HgZn4S2Te3 in Cm; r²SCAN+D3(BJ); theoretical direct band gap 1.022 eV
C3NH5Cl, sheet; HSE06 (remark: doubtful: two programs disagree under PBEsol); CBM effective mass 5.62 mₑ
cubic perovskite NaNbO3, at 8 gigapascals; r2SCAN (remark: doubtful); directional harmonic mean hole mass ⟨1/mh*⟩⁻¹ 1.547 mₑ
YMnCoGe2 in I-4m2; GAM (remark: doubtful); formation energy per atom -0.30 eV per atom